Calculated properties

- LaPt2Al2 [P4/nmm]: r2SCAN meta-GGA computed band gap 0.00 eV
- Mg$_3$(BO$_3$)(OH)$_2$F [Pm]: HSE06 hybrid DFT computed band gap 5.81 eV
- Li$_2$LaGdF$_8$ [I$\bar{4}$]: r2SCAN meta-GGA computed band gap 6.59 eV
- FeIrAs$_4$ [P2/m]: r2SCAN meta-GGA computed band gap 0.00 eV
- CsHfON [Pca2$_1$]: HSE06 hybrid DFT computed band gap 4.34 eV
- PmYbS3 [Cmcm]: HSE06 hybrid DFT (remark: 4f levels left out) computed band gap 1.62 eV
- CsAtCl$_2$ [R$\bar{3}$m]: HSE06 hybrid DFT computed band gap 3.01 eV
- FeIn$_2$Se$_4$ (iron diindium tetraselenide) [I$\bar{4}$]: HSE06 hybrid DFT computed band gap 2.11 eV
- Ru6Al5P [Immm]: r2SCAN meta-GGA computed band gap 0.00 eV
- Y$_8$P$_3$NTe$_4$ [R$\bar{3}$m]: r2SCAN meta-GGA computed band gap 0.00 eV
- Tl$_3$GaTh$_2$Te$_6$ [C2/m]: r²SCAN+rVV10 computed band gap 0.46 eV
- YCrTiO6 [Cc]: HSE06 hybrid DFT computed band gap 2.28 eV
- Sr$_3$Cu$_2$O$_6$ [I4/mmm]: HSE06 hybrid DFT computed band gap 0.74 eV
- Ba$_2$AuI [R3m]: HSE06 hybrid DFT computed band gap 0.00 eV
- RuPdZnSn [Pmmm]: HSE06 hybrid DFT computed band gap 0.00 eV
- C$_{10}$H$_7$F$_2$MnO$_2$ [P$\bar{1}$]: r²SCAN+rVV10 computed band gap 3.28 eV